Computed values

Al$_4$V$_2$O$_9$ [P-3c1], (0001) slab, top layer Al, then 3 O and Al, from the bulk band edges
functional: HSE06
electron affinity (EA): 2.98 eV

ordered Hf$_{0.5}$Zr$_{0.5}$O$_2$ [Pc], complex of Y substituting for Zr and W substituting for Hf ($\mathrm{Y_{Zr}}$–$\mathrm{W_{Hf}}$), chemically ordered alloy
functional: HSE06
remark: some electrons of W_Hf–Y_Zr(-4) may be the host's own; some electrons of W_Hf(-3) may be the host's own
association energy ($\mathrm{W_{Hf}}$′′′ + $\mathrm{Y_{Zr}}$′ → ($\mathrm{W_{Hf}}$–$\mathrm{Y_{Zr}}$)′′′′, positive if bound): -0.31 eV

RhGeTe3 [R-3], O on Te's site
functional: r²SCAN+rVV10 with HSE06 band edges
acceptor ionization energy (0/-1): 0.41 eV
acceptor level (0/-1) below E$_c$: 0.19 eV

rhombohedral aluminum trifluoride, Al-site vacancy ($\mathrm{V_{Al}}$)
functional: HSE06
remark: further charges may be stable
double donor level (+2/+1) above E$_v$: 0.96 eV
double donor level (+2/+1) below E$_c$: 9.56 eV
donor level (+1/0) above E$_v$: 1.69 eV
donor ionization energy (+1/0): 8.83 eV
acceptor ionization energy (0/-1): 2.90 eV
acceptor level (0/-1) below E$_c$: 7.62 eV

Na(H$_3$PO$_4$)(HSO$_4$) [P2$_1$], (0 0 1) slab, top layer O, then Na
functional: r²SCAN+rVV10
perpendicular relaxation of the outermost oxygen atoms away from the slab's central plane: 0.20 Å

MgNi$_2$O$_3$ [Immm], (1 0 3) slab, top layer MgNi$_2$O$_3$, then MgNi$_2$O$_3$, from the bulk band edges
functional: HSE06
electron affinity (EA): 0.83 eV

Mg2I3Cl [C2/m]
functional: r²SCAN+rVV10
single-layer ionization energy (IE): 6.64 eV
depth of the monolayer conduction band minimum below the vacuum level: 2.21 eV
layer thickness d (between outermost atomic centres): 4.01 Å
stacking period per layer in the parent crystal: 7.03 Å
min. interlayer contact length: 4.14 Å

alpha-rhombohedral boron, Cu in an interstitial position ($\mathrm{Cu_{i}}$), optimal growth conditions for forming the defect
functional: r²SCAN with HSE06 band edges
remark: further charges may be stable
formation energy at the VBM for charge state +1: 1.08 eV

MgTiZn$_2$ [P4/mmm], (0 0 1) slab, top layer 2 Zn, then MgTi
functional: r²SCAN
E$_{vac}$ − E$_F$: 4.09 eV

Nb$_2$WS$_6$ [C2/m]
functional: r²SCAN+rVV10
Fermi-level DOS including spin-orbit effects: 0.31 per eV per atom
E$_{coh}$ with spin-orbit coupling: 5.42 eV atom⁻¹

La5O2NS4 [C2/m], S vacancy, site 4i at 0.34 0 0.76
functional: r²SCAN with HSE06 band edges
remark: further charges may be stable
no. of unpaired electrons for defect charge +2: 0.00
no. of unpaired electrons for defect charge +1: 1
no. of unpaired electrons for defect charge 0: 2

CuCdF$_4$ [I4/mcm], (1 0 0) slab, top layer 2 F, then CuCd, from the bulk band edges
functional: r²SCAN
E$_{vac}$ − E$_{VBM}$: 8.17 eV